PBE run on TiTaC₂ in R-3m, Ta-site vanadium, site fraction 1/8 (remark: doubtful: it includes the strain energy of another functional's geometry) finished: substitution energy = 0.55 eV
Stillinger-Weber (force field) run on Cd₂Hg₂ZnS₅ in Imm2 finished: V/N = 23.8 Å^3/atom